| Formula | Space group | Case | Functional | Work function [eV] |
|---|---|---|---|---|
| GaNb₃S₆(0001) surface | P6₃22 | - | r²SCAN | 5.13 |
| Rh₅Si₃(041) surface | Pbam | - | PBEsol | 5.01 |
| ScCuAl₄(116) surface | P4/mmm | - | r²SCAN | 4.33 |
| Mg₆Sn₂NH(110) surface | Fm3̄m | - | r²SCAN | 3.26 |
| PaRu3B | Pm-3m | (211) surface | r²SCAN | 3.99 |
| ordered In₀.₂Ga₀.₈S(110) surface | Pnnm | - | r²SCAN+rVV10 | 4.52 |
| V₃B₂(111) surface | P4/mbm | - | r²SCAN | 4.62 |
| Lu₅Pb₃Ge(110) surface | C2/m | - | r²SCAN | 3.66 |